Simulation summary

According to CHGNet 0.3.0 (machine-learned potential), AlBAs2 (space group R3m) (uniaxially strained by -3% along [1-100]) (remark: doubtful: it relaxed to a cell whose proportions differ from the given one's by over 8%; without LO-TO splitting) has a highest Γ-point phonon frequency of 498 1/cm. According to r2SCAN+rVV10, Ca2MnO3 (space group Immm) has a density of states N(E) averaged over approximately EF ± 0.2 eV of 0.121 states/eV per atom, a spin polarization near EF of 4.65 % and a largest local magnetic moment (spin contribution) of 3.061 μ_B.